DFT results

* Si in Fd-3m, interstitial C at the 30° Shockley partial, Burgers vector 1/6⟨112⟩, line along ⟨110⟩, glide plane (111), core structure: glide set, with its core atoms paired along the line, one defect per 15.4 Å of line: HSE06 on r2SCAN geometries (remark: the same calculation in r2SCAN missed its lab check) binding energy to the dislocation in charge state 0 (positive = attractive) 1.58 eV